Calculated properties

We ran PBEsol+D3 on HgClI in P4̄m2 (remark: doubtful) and found that its hole effective mass (harmonic mean over directions) is 0.551 m_e.